Simulation summary

formula  case  functional  remark  result
gas-phase reaction between MoO₂Br₂ and BCl₃ yielding the addition product MoO(BCl₂O)Br₂Cl  -  PW6B95-D3(BJ)//ωB97X-D3(BJ)  not checked against measurements  H(TS) − H(separated reactants) at 298 K on the singlet (S = 0) surface 5.9 kJ mol⁻¹
gas-phase reaction Hf(CH3O)(MeCp)2(CH3) + SiH3NHSiH3 → Hf(N(SiH3)2)(MeCp)2(CH3) + CH3OH  second reactant: a molecular model of an imide bridge; surface modeled: silicon nitride  PW6B95-D3(BJ)//ωB97X-D3(BJ)  not checked against measurements  H(TS) − H(separated reactants) at 298 K on the singlet (S = 0) surface 45.8 kJ mol⁻¹
the gas-phase protolysis RuOF4 + HCl → RuOClF3 + HF  -  r2SCAN-D4//ωB97X-D3(BJ)  the same calculation in ωB97M-V missed its lab check on activation energies; part of the path wasn't followed, so the barrier may be higher  H(TS) − H(separated reactants) at 298 K on the singlet (S = 0) surface 20.1 kJ mol⁻¹
gas-phase reaction HfCl3(O2CH) → HfHCl3 + CO2  -  ωB97M-V//PBE0-D3(BJ) in PySCF  not checked against measurements; the saddle lies below the separated products  enthalpy of activation, ΔH‡, at T = 298 K for one step 180.0 kJ mol⁻¹